Calculated properties

Mo₂Cu₃O₉ (space group #62); r2SCAN+U; average partial charge on copper by Bader partitioning 1.31 e; average partial charge on molybdenum by Bader partitioning 2.77 e; average partial charge on oxygen by Bader partitioning -1.05 e
C8H16BaN4O9S2 (space group P-1); r2SCAN+rVV10; average partial charge on barium by Bader partitioning 1.70 e; average partial charge on carbon by Bader partitioning 0.83 e; average partial charge on oxygen by Bader partitioning -1.26 e; average partial charge on nitrogen by Bader partitioning -1.34 e; average partial charge on hydrogen by Bader partitioning 0.53 e; average partial charge on sulfur by Bader partitioning -0.04 e
Mn₂SrBa₄O₉ (space group #150); r2SCAN+U; average partial charge on barium by Bader partitioning 1.56 e; average partial charge on strontium by Bader partitioning 1.52 e; average partial charge on manganese by Bader partitioning 1.92 e; average partial charge on oxygen by Bader partitioning -1.29 e
Ga₃Pt₂RuSc₃ (space group #189); r2SCAN meta-GGA; average partial charge on scandium by Bader partitioning 1.62 e; average partial charge on ruthenium by Bader partitioning -1.14 e; average partial charge on platinum by Bader partitioning -1.79 e; average partial charge on gallium by Bader partitioning -0.04 e
Sc3Ru2PdGa3 (space group P-62m); r2SCAN meta-GGA; average partial charge on scandium by Bader partitioning 1.54 e; average partial charge on ruthenium by Bader partitioning -1.54 e; average partial charge on palladium by Bader partitioning -1.13 e; average partial charge on gallium by Bader partitioning -0.14 e
SrCa3Cu2 (space group C2/m); r2SCAN meta-GGA; average partial charge on strontium by Bader partitioning 1.07 e; average partial charge on calcium by Bader partitioning 0.81 e; average partial charge on copper by Bader partitioning -1.70 e
Zn₃Ni₄Mn (space group #166); r2SCAN meta-GGA; average partial charge on manganese by Bader partitioning 0.64 e; average partial charge on nickel by Bader partitioning -0.31 e; average partial charge on zinc by Bader partitioning 0.21 e
graftonite-type trimanganese bis(orthophosphate); r2SCAN+U; average partial charge on manganese by Bader partitioning 1.59 e; average partial charge on phosphorus by Bader partitioning 3.87 e; average partial charge on oxygen by Bader partitioning -1.57 e
Ca2PtZn (space group P21/m); r2SCAN meta-GGA; average partial charge on calcium by Bader partitioning 1.35 e; average partial charge on platinum by Bader partitioning -2.03 e; average partial charge on zinc by Bader partitioning -0.67 e
GaFeV₄C₂ (space group #187); r2SCAN meta-GGA; average partial charge on vanadium by Bader partitioning 1.17 e; average partial charge on iron by Bader partitioning -0.51 e; average partial charge on gallium by Bader partitioning -0.63 e; average partial charge on carbon by Bader partitioning -1.76 e
RhHfY (space group #74); r2SCAN meta-GGA; average partial charge on yttrium by Bader partitioning 1.44 e; average partial charge on hafnium by Bader partitioning 0.61 e; average partial charge on rhodium by Bader partitioning -2.05 e
KPF6 (space group R-3); r2SCAN meta-GGA; average partial charge on potassium by Bader partitioning 0.94 e; average partial charge on phosphorus by Bader partitioning 4.00 e; average partial charge on fluorine by Bader partitioning -0.82 e